Simulation summary

interstitial H in amorphous In-Hf-Zn-O with an In:Hf:Zn atomic ratio of 3:1:2, number of atoms: 145, sample index: 4 | HSE06 + transition-state theory with r2SCAN prefactors (remark: a learned potential made the glass; the activation energy is too high, to judge by measurements on In-Ga-Zn oxides) | log10(D [cm²/s]) (q = +1, T = 100 °C): -18.3 | log10(D [cm²/s]) (q = +1, T = 200 °C): -15.0 | log10(D [cm²/s]) (q = +1, T = 300 °C): -12.8 | log10(D [cm²/s]) (q = +1, T = 400 °C): -11.2